GGA-PBEsol predicts that a substitutional vanadium impurity at the Hf site (14-fold site) in Hf4NiGe4 (space group C2/m, No. 12) (1-in-12 replacement) has a substitution energy E_sub of 1.52 eV.
r2SCAN+SOC predicts that a (0001) slab of Ta3Mo4 (space group R-3m, No. 166) (slab thickness = 19.5 Å) (remark: doubtful: it includes the strain energy of another functional's geometry) has a specific surface energy of 3.67 J/m².
SCAN+rVV10 predicts that neutral interstitial P (P_i) in In2Al2N3P (space group Pm, No. 6) (32-atom host supercell) has a computed electronic gap between occupied and empty levels of 0.000 eV.
SG4 gives HgTl (space group Pm-3m) a D(E) averaged from about 0.2 eV below to about 0.2 eV above EF of 0.486 states/eV per atom and a ⟨vF⟩ of 11.90 10⁵ m/s.
r²SCAN gives D022 MoNi3 (space group I4/mmm) a lattice parameter along the a axis of 3.544 angstrom, a lattice parameter c of 7.359 angstrom, a ρ of 9.772 g/cm³, a mean nearest-neighbour distance of 2.506 angstrom and a shortest nearest-neighbor distance of 2.506 angstrom.
BEEF-vdW gives La substituting for Sr (9-fold site) in Sr5MgZn2 (space group Fmmm) (1 in 20) a D(E) averaged from about 0.4 eV below to about 0.4 eV above EF of 1.141 states/eV per atom.
HSE predicts that a substitutional Mg impurity at the Ga site (MgGa) (site 1 of 2) in InGa2Al2Sb5 (space group Cm, No. 8) (1-in-6 replacement) (remark: doubtful: it includes the strain energy of another functional's geometry) has a substitution energy E_sub of 0.51 eV.
HSE gives a neutral missing Cu atom (VCu) in Ti5Cu2Al3 (space group P-1, No. 2) (30-atom host supercell) a D(E) averaged from about 0.4 eV below to about 0.4 eV above EF of 0.663 states/eV per atom.
HSE12s predicts that a 2D form of Te2As2S (space group R-3m, No. 166) (1-layer-thick film) has an effective mass of electrons of 0.10 m0.
HSE predicts that RbMgAs (space group P4/nmm, No. 129) has a lattice parameter along the a axis of 4.602 angstrom, a lattice parameter c of 8.161 angstrom, a ρ of 3.549 g/cm³, a mean nearest-neighbour distance of 3.001 angstrom and an average distance d_avg from As to the 4 nearest atoms of 2.725 angstrom.
GGA-PBEsol predicts that Ru4NiAl5 (space group P4/mmm) has a D(E) averaged from about 0.2 eV below to about 0.2 eV above EF of 0.629 states/eV per atom, a G_Hill of 109.0 GPa, a modulus of elasticity (Hill average) of 278.5 GPa, a c11 of 316.0 GPa, a c12 of 157.7 GPa and a c13 of 147.9 GPa.
GGA-PBEsol gives ilmenite-type ZnGeO3 (space group R-3) an E_form of -1.65 eV per atom.